| Crystal | System | Theory | Zn–Cl distance (bond formed in the reaction) [Å] | Bond order (Mayer) of the Zn–Cl bond formed on going from reactants to products |
|---|---|---|---|---|
| product complex for the gas-phase ligand-exchange reaction RuCl4 + Zn(C2H5)2 → Ru(C2H5)Cl3 + Zn(C2H5)Cl | multiplicity: singlet | ωB97X-D3(BJ) | 2.31 | 0.53 |